DFT results

DFT (r2SCAN) run on indium gallium oxide (amorphous, 2 In per 1 Ga), 24 Ga atoms, melt-quench model no. 3, without defects (remark: not checked against measurements; a learned potential made the glass) finished: site-averaged Ga 1s binding energy shift ΔEB neglecting final-state effects for the 12 atoms with a first coordination shell of 4 O, relative to the overall Ga average = 0.11 eV, site-averaged Ga 1s binding energy shift ΔEB neglecting final-state effects for the 10 atoms with a first coordination shell of 5 O, relative to the overall Ga average = -0.03 eV
DFT (r2SCAN) run on a-InGaZnO (In:Ga:Zn = 3:1:1), 14 Ga atoms, melt-quench model no. 7, without defects (remark: not checked against measurements; a learned potential made the glass) finished: site-averaged Ga 1s binding energy shift ΔEB neglecting final-state effects for the 6 atoms with a first coordination shell of 4 O, relative to the overall Ga average = 0.10 eV, site-averaged Ga 1s binding energy shift ΔEB neglecting final-state effects for the 8 atoms with a first coordination shell of 5 O, relative to the overall Ga average = -0.07 eV
DFT (r2SCAN) run on a-InGaZnO (In:Ga:Zn = 2:1:2), 14 Ga atoms, melt-quench model no. 5, without defects (remark: not checked against measurements; a learned potential made the glass) finished: site-averaged Ga 1s binding energy shift ΔEB neglecting final-state effects for the 11 atoms with a first coordination shell of 4 O, relative to the overall Ga average = 0.03 eV, site-averaged Ga 1s binding energy shift ΔEB neglecting final-state effects for the 3 atoms with a first coordination shell of 5 O, relative to the overall Ga average = -0.12 eV